DFT results

Calculations on RuMoN<sub>2</sub> (No. 58) with PET-MAD-S 1.6 (machine-learned potential) yield a lowest optical phonon frequency at Γ (imaginary shown as negative) of -157.2 cm⁻¹.
Calculations on a (11-20) slab of alpha-GeTe (film 8.3 angstroms in thickness) with HSE06@PBE yield an EA of 3.88 eV. Experiment gives GeTe (R3m) an electron affinity of 4.2 eV (2e+20 carriers per cm³, from Al-Al2O3-GeTe junction, tunnelling).
With PBEsol, we obtain for a neutral missing S atom (V<sub>S</sub>) in NbS<sub>2</sub> (No. 194) (24-atom supercell) (remark: doubtful) an electronic density of states near the Fermi level (within about 0.4 eV) of 0.545 states/eV per atom.
Calculations on a (010) slab of GaLiO<sub>2</sub> (No. 33) (film 9.6 angstroms in thickness) with LDA (remark: doubtful: it includes the strain energy of another functional's geometry) yield an E<sub>surf</sub> of 1.60 J m⁻².
Calculations on YLa<sub>3</sub>O<sub>4</sub>I<sub>4</sub> (No. 107) with SevenNet-l3i5+D3(BJ) (machine-learned potential) yield a G<sub>H</sub> of 18.14 GPa, a Young's modulus E in the Hill approximation of 45.47 GPa, a largest normal-mode wavenumber at the simulation cell's Brillouin-zone center of 522.0 cm⁻¹, a LaOI–YOI mixing energy (P4/nmm endmembers as reference) of 9.439 meV atom⁻¹ and a ν<sub>VRH</sub> of 0.254.
Calculations on a 2D form of NbWTe4 (Cm) (2-layer-thick film) with PBE+D3(BJ) yield a WF of 4.93 eV.
Calculations on a two-dimensional structure of ordered In<sub>0.5</sub>Ga<sub>0.5</sub>Se (No. 186) (3L) with PBE+D3(BJ) yield a computed E<sub>g</sub>^dir of 0.874 eV.
With PBE, we obtain for Al<sub>2</sub>GaN<sub>2</sub>As (No. 4) a static dielectric constant κ of 14.0.
With PET-MAD-S 1.6 (machine-learned potential), we obtain for ordered YAl<sub>2.5</sub>In<sub>0.5</sub> (No. 139) a formation enthalpy of -0.43 eV per atom.
Calculations on AlSc<sub>2</sub>GaN<sub>4</sub> (No. 6) with optB88-vdW yield a computed E<sub>gap</sub> of 2.70 eV.
Calculations on a (010) slab of AlGaInP<sub>3</sub> (No. 8) (film 6.0 angstroms in thickness) with LAK yield a valence band maximum below the vacuum level of 5.81 eV.
Calculations on the (100) surface of Mg2ZnO3 (P21/m) (10.2 Å film) with MACE-MPA-0 (machine-learned potential) yield an E<sub>surf</sub> of 2.08 J m⁻².
Calculations on the (11-20) surface of CaGaGeH (P3m1) (8.3 Å film) with PBE0@PBE yield a valence band maximum below the vacuum level of 4.64 eV.
Calculations on a two-dimensional structure of Zr<sub>3</sub>SeS<sub>5</sub> with PBEsol yield a valence band maximum below the vacuum level of 6.20 eV.
Calculations on NiCo<sub>2</sub>Fe<sub>3</sub> (No. 65) with r²SCAN+rVV10 yield an electronic density of states near the Fermi level (within about 0.2 eV) of 0.776 states/eV per atom, an electron spin polarization in an energy window around E<sub>F</sub> of -65.16 % and a maximum atom-resolved spin moment of 3.041 μ_B.
Calculations on ZrHfSrBaO<sub>6</sub> (No. 47) with LAK yield an average volume per atom of 14.7 A^3/atom.
With RPBE, we obtain for a (100) slab of GeSi<sub>5</sub> (No. 119) (H-capped slab of thickness 7.8 Å) an EA of 3.41 eV.
With MACE-MPA-0 (machine-learned potential), we obtain for a neutral Se antisite on the S site (Se<sub>S</sub>) (next to 2 Pd and 1 S) in PdPtSe<sub>2</sub>S<sub>2</sub> (No. 2) (24-atom supercell, referenced to the pure elements) (remark: doubtful: it includes the strain energy of another functional's geometry) a defect formation energy of 0.07 eV.
Calculations on a neutral In interstitial in In6P3As2Sb (P1) (24-atom cell, from the pure elements) with LDA (remark: doubtful: it includes the strain energy of another functional's geometry) yield a defect formation energy of 2.30 eV.
With r²SCAN+rVV10, we obtain for a two-dimensional structure of 6R-PbI<sub>2</sub> (No. 166) (layer count 1) a cleaving energy of 0.17 J m⁻².
With r²SCAN, we obtain for CoIrGeSi (No. 4) an electronic density of states near the Fermi level (within about 0.2 eV) of 0.311 states/eV per atom.
Calculations on the (110) surface of PtNiSi (F-43m) (9.8 Å film) with PBE yield an average nearest-neighbor distance of 2.370 angstrom, a z<sub>max</sub> − z<sub>min</sub> of the slab's atomic positions of 7.945 angstrom and a minimum nearest-neighbour distance of 2.327 angstrom.
Calculations on a substitutional Zn impurity (Zn<sub>Co</sub>) in face-centered cubic Co (site fraction 1/27) with SevenNet-l3i5 (machine-learned potential) yield a substitutional energy of -0.34 eV.
With rev-vdW-DF2, we obtain for a two-dimensional structure of Ga<sub>2</sub>FeS<sub>4</sub> (No. 164) (layer count 1) an average nearest-neighbor distance of 2.287 angstrom, a distance between the outermost atomic planes of 9.111 angstrom and a cell parameter a of 3.620 angstrom.
With PBEsol, we obtain for a (111) slab of diamond cubic Si (H-capped slab of thickness 6.3 Å) a valence band maximum below the vacuum level of 4.89 eV.
With LDA, we obtain for Cd<sub>6</sub>SeS<sub>5</sub> (No. 157) (remark: doubtful: it includes the strain energy of another functional's geometry) a CdSe–CdS mixing energy (P63mc endmembers as reference) of 1.896 meV atom⁻¹.
With PBE, we obtain for a (100) slab of HgNa<sub>2</sub>O<sub>2</sub> (No. 139) (film 6.9 angstroms in thickness) a valence band maximum below the vacuum level of 3.19 eV.
With PBE, we obtain for Ti substituting for Nb in Ta2NbC3 (P-3m1) (1 in 4) an electronic density of states near the Fermi level (within about 0.4 eV) of 0.333 states/eV per atom.
Calculations on a (11-20) slab of Ca<sub>2</sub>NCl (No. 164) (film 5.4 angstroms in thickness) with HSE06@PBE yield a computed E<sub>g</sub>^dir of 1.321 eV.
Calculations on a two-dimensional structure of TaAsBr (No. 160) (layer count 1) with PBE+D3(BJ) yield an electronic density of states near the Fermi level (within about 0.2 eV) of 1.045 states/eV per atom.
Calculations on substitutional Mo on the Ta site (Mo<sub>Ta</sub>) in NbTaK<sub>2</sub>O<sub>6</sub> (No. 123) (site fraction 1/4) with PW91 (remark: doubtful) yield a net spin magnetization integrated over the cell of 0.333 μ_B and a maximum atom-resolved spin moment of 0.107 μ_B.
With HSE06@PBE, we obtain for β-Si<sub>3</sub>N<sub>4</sub> a computed E<sub>gap</sub> of 5.79 eV. Experiment gives Si3N4 (amorphous) a band gap of 5.0 eV (approximate value).